According to BEEF-vdW, Li4CuNCl2 in Immm has an orientationally averaged effective hole mass (harmonic average) of 1.226 m0.